[LDA] BaSr3Zn2 (P4mm): density of states within about 0.2 eV of the Fermi level = 0.793 states/eV per atom
[WC] ZnSiAs2 (R3m), -1% biaxial strain in the (11-20) plane: density of states within about 0.2 eV of the Fermi level = 0.143 states/eV per atom
[HSE06] LuCoPO (P4/nmm), -0.75% biaxial strain in the (001) plane: density of states within about 0.2 eV of the Fermi level = 0.141 states/eV per atom, spin polarisation near the Fermi level = 33.63 %, largest spin moment on one atom = 0.731 μB, energy relative to the unstrained cell = 1.315 meV/atom, mean in-plane stress, positive in tension = -1.829 GPa
[HSE06] Ag2ZnCd (I-4m2), on the lattice of Ag2ZnIn: density of states within about 0.2 eV of the Fermi level = 0.248 states/eV per atom, mean Fermi velocity = 14.82 10⁵ m/s
[vdW-DF3-opt1] Zr4CN3 (R-3m), at 6 GPa: density of states within about 0.2 eV of the Fermi level = 0.297 states/eV per atom
[HSE06] WNbO4 (Imm2): density of states within about 0.2 eV of the Fermi level = 0.190 states/eV per atom
[PBEsol] HfTiTa4 (F-43m): density of states within about 0.2 eV of the Fermi level = 2.232 states/eV per atom, elastic constant C11 = 159.8 GPa, elastic constant C12 = 164.9 GPa, elastic constant C44 = 27.25 GPa, Drude plasma energy (mean over directions) = 4.176 eV, resistivity times mean free path, ρλ (mean over directions) = 7.107 10⁻¹⁶ Ω m²
[mBEEF] La3AlO (Pm-3m), +3.38% shear strain between [110] and [001]: density of states within about 0.2 eV of the Fermi level = 0.620 states/eV per atom, energy relative to the unstrained cell = 2.764 meV/atom, shear stress = 1.105 GPa
[rVV10] Ti3S4Te2 (P3m1): density of states within about 0.2 eV of the Fermi level = 0.441 states/eV per atom, shear modulus (Hill average) = 21.56 GPa, Young's modulus (Hill average) = 54.26 GPa, elastic constant C11 = 105.2 GPa, elastic constant C12 = 27.94 GPa, elastic constant C13 = 13.99 GPa
[rVV10] ZrTiSe4 (C2/m): density of states within about 0.2 eV of the Fermi level = 0.201 states/eV per atom
[LDA] gamma-FeSi2, +3.6% biaxial strain in the (001) plane, other dimensions held: density of states within about 0.2 eV of the Fermi level = 0.898 states/eV per atom, mean Fermi velocity = 3.946 10⁵ m/s, energy relative to the unstrained cell = 38.12 meV/atom, mean in-plane stress, positive in tension = 12.34 GPa
[rev-vdW-DF2] AgPd (P3m1): density of states within about 0.2 eV of the Fermi level = 0.785 states/eV per atom, mean Fermi velocity = 4.141 10⁵ m/s
[rVV10] ZrTiSe2Te2 (P2/m): density of states within about 0.2 eV of the Fermi level = 0.316 states/eV per atom, shear modulus (Hill average) = 19.69 GPa, Young's modulus (Hill average) = 49.21 GPa, Poisson's ratio (Hill average) = 0.250
[WC] Cu3AsS4 (P-43m), +3% biaxial strain in the (111) plane: density of states within about 0.2 eV of the Fermi level = 0.414 states/eV per atom
[TM] Ta3W (Pm-3n): density of states within about 0.2 eV of the Fermi level = 1.137 states/eV per atom
[GAM] TiIr (Cmmm), +1.5% biaxial strain in the (001) plane, other dimensions held: density of states within about 0.2 eV of the Fermi level = 0.880 states/eV per atom, mean Fermi velocity = 3.485 10⁵ m/s, energy relative to the unstrained cell = 7.685 meV/atom, mean in-plane stress, positive in tension = 7.130 GPa
[HSE06] SnGe5Pb2 (R3m): density of states within about 0.2 eV of the Fermi level = 0.235 states/eV per atom
[LDA (VWN)] Mg3Ir2Ag (P4/mmm): density of states within about 0.2 eV of the Fermi level = 0.335 states/eV per atom
[WC] Ti2C (P-3m1): density of states within about 0.2 eV of the Fermi level = 0.797 states/eV per atom, mean Fermi velocity = 2.391 10⁵ m/s
[r2SCAN+rVV10+SOC] CaPdAu (Imma): density of states within about 0.2 eV of the Fermi level = 0.293 states/eV per atom
[PBEsol] ZrHfMo (P3m1): density of states within about 0.2 eV of the Fermi level = 0.986 states/eV per atom, shear modulus (Hill average) = 38.74 GPa, Young's modulus (Hill average) = 106.3 GPa, elastic constant C11 = 193.1 GPa, elastic constant C12 = 145.6 GPa, elastic constant C13 = 97.01 GPa
[HSE06] HfAuAl (P-6m2): density of states within about 0.2 eV of the Fermi level = 0.348 states/eV per atom, mean Fermi velocity = 7.001 10⁵ m/s, energy relative to the F-43m structure = -9.34 meV/atom
[PBEsol+SOC] Zr2VSi2Ge (Cmmm): density of states within about 0.2 eV of the Fermi level = 0.775 states/eV per atom, largest spin moment on one atom = 0.635 μB, largest orbital moment on one atom, in size = 0.007 μB
[PBEsol] Ta2ZrMoP4 (Pmm2): density of states within about 0.2 eV of the Fermi level = 0.253 states/eV per atom, shear modulus (Hill average) = 117.8 GPa, Young's modulus (Hill average) = 294.9 GPa, Poisson's ratio (Hill average) = 0.252, longitudinal speed of sound in a polycrystal = 6.322 km/s, transverse speed of sound in a polycrystal = 3.643 km/s
[SCAN] Y6InBiO2 (Fm-3m), -0.5% uniaxial strain along [110]: density of states within about 0.2 eV of the Fermi level = 0.894 states/eV per atom
[LDA] RuAl7 (Pmmm): density of states within about 0.2 eV of the Fermi level = 0.401 states/eV per atom
[r2SCAN+SOC] IrAgCu6 (P4/mmm): density of states within about 0.2 eV of the Fermi level = 0.498 states/eV per atom
[LDA] CuIn2 (P4/nmm), on the lattice of AuIn2: density of states within about 0.2 eV of the Fermi level = 0.432 states/eV per atom
[r2SCAN+SOC] HfPd (Cmcm): density of states within about 0.2 eV of the Fermi level = 0.582 states/eV per atom, mean Fermi velocity = 3.483 10⁵ m/s
[MS-B86bl] Zr2Co (I4/mcm): density of states within about 0.2 eV of the Fermi level = 1.113 states/eV per atom
[r2SCAN+SOC] RhB (Immm): density of states within about 0.2 eV of the Fermi level = 0.400 states/eV per atom, mean Fermi velocity = 3.825 10⁵ m/s
[r2SCAN] Ba2CuZnSn2 (P-6m2): density of states within about 0.2 eV of the Fermi level = 0.481 states/eV per atom, Drude plasma energy (mean over directions) = 3.032 eV, Drude plasma energy (in the basal plane) = 3.707 eV, resistivity times mean free path, ρλ (mean over directions) = 36.11 10⁻¹⁶ Ω m², resistivity times mean free path, ρλ (in the basal plane) = 24.20 10⁻¹⁶ Ω m²